Formula & Case & Theory & Wavenumber of the lowest-lying optical phonon at the Brillouin zone center [cm⁻¹] \\
\hline
solid Ba(C11H21N2)2 (C11H21N2 has SMILES CC(=CC(C)=NC(C)C)[N-]C(C)C) & molecular crystal, space group C2/c, 2 formula units per primitive cell, hypothetical packing copied from the Sr analogue & rev-vdW-DF2 & 16 \\